Computed values

At the HISS level, a thin film exposing the (100) face of W2RuNi (~8 Å thick ({110} of the parent tetragonal lattice), outermost Ni replaced by Ir) shows a computed band gap Eg of 0.00 eV.
At the HSE06+D3(BJ) level, an isolated sheet of NiTa2S6 [C2/m, No. 12] (layer count 2) (remark: doubtful) shows a computed band gap Eg of 0.34 eV.
At the HSEsol level, the (100) facet of ordered MgS0.2Te0.8 [I-4m2, No. 119] (6.7 Å slab) (remark: doubtful: the cells may differ in a second way, such as a distortion that only some of them made, so their differences needn't come from the stated change) shows a computed band gap Eg of 2.89 eV.
According to HSE06, the (11-20) facet of SrMgCu2Ga2 [P-3m1, No. 164] (8.5 Å slab) has a computed band gap Eg of 0.00 eV.
At the r²SCAN+SOC level, Ir4Al [I4/m, No. 87] shows a computed band gap Eg of 0.00 eV.
At the PBEsol level, the (010) surface of Co3NiCu3 [Imm2] (7.0 Å film) shows a computed band gap Eg of 0.00 eV.
According to HSE06, MgLaZnIn [F-43m, No. 216] has a computed band gap Eg of 0.00 eV.
According to SG4, the (11-20) surface of Pb2SnSSe2 [P-3m1] (4.2 Å film) has a computed band gap Eg of 1.33 eV.